Computed values

Calculations on nitrogen substituting for oxygen in amorphous InGaZnO₄ (oxygen site, original nearest neighbors: Ga 1.89 Å, Zn 1.95 Å, In 2.12 Å) with HISS (remark: a learned potential made the glass; not checked against measurements, and a related check on crystals missed; one site in one model; includes a lasting rearrangement of the glass) yield a (+/-) charge transition level below the CBM of 1.35 eV and a (+/-) charge transition level above the VBM of 1.94 eV.